With r2SCAN+rVV10, we obtain for GeNbSbO₅ in P2₁ a magnetic moment of 0.00 μB per atom.
Calculations on Ga₂O₃ (gallium oxide) in Cmc2₁ with r²SCAN yield a magnetic moment of 0.00 μB per atom.
With r²SCAN, we obtain for NiPd₁₁Tl₄H₃ (nickel palladium thallium hydride) in P4mm an atomic volume of 14.1 Å3/atom.
Calculations on FeAl₂B₂ (iron aluminum boride) in P4/mbm with GGA-PBEsol yield an atomic volume of 9.4 Å3/atom.